* tetragonal W$_2$Cr(101) surface (#139), 11.6 Å thick film: r2SCAN surface formation energy 3.99 J/m²
* B19 MoRh(100) surface, 13.1 Å thick film: LDA (remark: doubtful: it includes the strain energy of another functional's geometry) surface formation energy 2.80 J/m²
* orthorhombic Ca$_2$MgSe$_3$(100) surface (#71), 4.0 Å thick film: PBEsol+D3(BJ) (remark: doubtful: it includes the strain energy of another functional's geometry) surface formation energy 0.90 J/m²
* trigonal SrCaCu$_2$P$_2$(11$\bar{2}$0) surface (#164), 8.0 Å thick film: r2SCAN surface formation energy 1.08 J/m²
* monoclinic AgCu$_9$(100) surface (#12), 8.1 Å thick film: r²SCAN+D4 (remark: doubtful: it includes the strain energy of another functional's geometry) surface formation energy 2.10 J/m²
* hexagonal LuIrSn(10$\bar{1}$0) surface (#189), 19.3 Å thick film: PBEsol surface formation energy 1.62 J/m²
* scheelite rubidium perrhenate(001) surface, 9.7 Å thick film: r2SCAN surface formation energy 0.18 J/m²
* hexagonal lithium peroxide (LiO) (#187), (11$\bar{2}$0) slab, 6.2 Å thick film: HSE06 surface formation energy 0.89 J/m²
* hexagonal VCoSi(11$\bar{2}$0) surface (#186), 3.9 Å thick film: optB88-vdW (remark: doubtful: it includes the strain energy of another functional's geometry) surface formation energy 2.41 J/m²
* monoclinic La$_3$NPSb(001) surface (#11), 9.2 Å thick film: PBEsol surface formation energy 0.67 J/m²
* ScSbSe (P4/nmm), (110) surface, 10.7 Å film: HISS (remark: doubtful: it includes the strain energy of another functional's geometry) surface formation energy 0.43 J/m²
* tetragonal BaSc$_2$As$_2$(101) surface (#139), 4.2 Å thick film: r2SCAN surface formation energy 0.83 J/m²
* hexagonal ZrCuGa(11$\bar{2}$0) surface (#187), 6.2 Å thick film: r2SCAN surface formation energy 1.97 J/m²
* Co2AgCu (R-3m), (11-20) surface, 6.5 Å film: PBEsol surface formation energy 1.67 J/m²
* trigonal La$_6$RhCo$_2$(11$\bar{2}$0) surface (#162), 7.0 Å thick film: PET-OMat-S (machine-learned potential) surface formation energy 0.66 J/m²
* tetragonal PtAgCu$_2$(110) surface (#123), 5.9 Å thick film: rev-vdW-DF2 (remark: doubtful: it includes the strain energy of another functional's geometry) surface formation energy 1.72 J/m²
* monoclinic Hf$_5$CN$_4$(100) surface (#12), 4.6 Å thick film: r²SCAN+SOC (remark: doubtful: it includes the strain energy of another functional's geometry) surface formation energy 2.74 J/m²
* YScPt2 (Fm-3m), (110) surface, 9.5 Å film: LDA (remark: doubtful: it includes the strain energy of another functional's geometry) surface formation energy 1.23 J/m²
* rhombohedral Co$_2$Al$_5$(11$\bar{2}$0) surface (#166), 5.5 Å thick film: PBEsol surface formation energy 1.61 J/m²
* monoclinic copper antimony disulfide (CuSbS$_2$) (#15), (110) slab, 14.7 Å thick film: PBEsol (remark: doubtful: the cells may differ in a second way, such as a distortion that only some of them made, so their differences needn't come from the stated change) surface formation energy -0.03 J/m²
* Co3Si (Pmmn), (100) surface, 4.0 Å film: HSEsol (remark: doubtful: it includes the strain energy of another functional's geometry) surface formation energy 1.58 J/m²
* tetragonal LaSnSe(100) surface (#129), 12.5 Å thick film: r2SCAN surface formation energy 0.90 J/m²
* orthorhombic Sn$_2$GeSiO$_8$(100) surface (#44), 9.7 Å thick film: WC (remark: doubtful: it includes the strain energy of another functional's geometry) surface formation energy 1.20 J/m²
* tetragonal Ti$_2$Ru$_3$Ga(110) surface (#123), 8.6 Å thick film: r2SCAN surface formation energy 2.52 J/m²